Computed values

Formula  Symmetry  System  Theory  Result
MnPtCoNi₅ intermetallic  P4/mmm  -  DFT (PBEsol)  near-Fermi-level density of states (DOS, window half-width ≈ 0.2 eV) 1.388 states/eV per atom; spin polarization around the Fermi energy -35.16 %; Hill shear modulus 104.4 GPa; E_Hill 269.3 GPa; elastic stiffness constant C11 300.1 GPa; elastic stiffness constant C12 176.1 GPa
CaCuSb (calcium copper antimonide)  P6₃/mmc  on the lattice of CaCuAs  AM05  near-Fermi-level density of states (DOS, window half-width ≈ 0.2 eV) 0.197 states/eV per atom
CuGeSbTe  R3m  +1.2% shear strain between [0001] and [11-20]  r2SCAN meta-GGA  near-Fermi-level density of states (DOS, window half-width ≈ 0.2 eV) 0.178 states/eV per atom; Fermi-surface average of vF 4.984 10⁵ m/s; strain energy Es 0.301 meV/atom; shear stress σs 0.293 GPa
InSnCu4  F-43m  -  HISS  near-Fermi-level density of states (DOS, window half-width ≈ 0.2 eV) 0.191 states/eV per atom